First-principles data

pair of neutral Nb and Pt atoms in vacuum, head-on approach along the lowest potential curve found, at the stated c.m. energy by scalar-relativistic PBE0 (remark: not checked against measurements; lacks spin-orbit coupling, which matters here) => distance of closest approach (at 1 eV) 1.752 Å, distance of closest approach (at 3 eV) 1.699 Å, distance of closest approach (at 10 eV) 1.579 Å, distance of closest approach (at 30 eV) 1.408 Å, distance of closest approach (at 100 eV) 1.178 Å
pair of neutral C and Rh atoms in vacuum, head-on approach along the lowest potential curve found, at the stated c.m. energy by scalar-relativistic ωB97M-V (remark: not checked against measurements) => distance of closest approach (at 1000 eV) 0.4053 Å, distance of closest approach (at 3000 eV) 0.2617 Å
pair of neutral N and In atoms in vacuum, head-on approach along the lowest potential curve found, at the stated c.m. energy by scalar-relativistic MP2 (remark: not checked against measurements) => distance of closest approach (at 1000 eV) 0.4444 Å, distance of closest approach (at 3000 eV) 0.2853 Å
pair of neutral Ge and Nb atoms in vacuum, head-on approach along the lowest potential curve found, at the stated c.m. energy by scalar-relativistic MP2 (remark: not checked against measurements) => distance of closest approach (at 1 eV) 1.822 Å, distance of closest approach (at 3 eV) 1.746 Å, distance of closest approach (at 10 eV) 1.578 Å, distance of closest approach (at 30 eV) 1.358 Å, distance of closest approach (at 100 eV) 1.091 Å, distance of closest approach (at 300 eV) 0.843 Å
an isolated pair of neutral K and Ti atoms, lowest electronic state found, head-on collision, by centre-of-mass energy by scalar-relativistic CCSD(T) (remark: not checked against measurements) => distance of closest approach (at 10 eV) 1.585 Å, distance of closest approach (at 30 eV) 1.283 Å, distance of closest approach (at 100 eV) 0.957 Å, distance of closest approach (at 300 eV) 0.717 Å, distance of closest approach (at 3000 eV) 0.3159 Å
pair of neutral S and Hg atoms in vacuum, head-on approach along the lowest potential curve found, at the stated c.m. energy by scalar-relativistic Hartree-Fock (remark: not checked against measurements) => distance of closest approach (at 1000 eV) 0.605 Å, distance of closest approach (at 3000 eV) 0.4235 Å
pair of neutral B and Cs atoms in vacuum, head-on approach along the lowest potential curve found, at the stated c.m. energy by scalar-relativistic LDA (remark: not checked against measurements) => distance of closest approach (at 3000 eV) 0.2597 Å
pair of neutral Sc and Ta atoms in vacuum, head-on approach along the lowest potential curve found, at the stated c.m. energy by scalar-relativistic MP2 (remark: not checked against measurements; lacks spin-orbit coupling, which matters here) => distance of closest approach (at 100 eV) 1.056 Å